Computed values

| Formula | Symmetry | Theory | Theoretical band-gap energy [eV] |
|---|---|---|---|
| monoclinic Pd7NiB4 | Cm, monoclinic | HSE | 0.0 |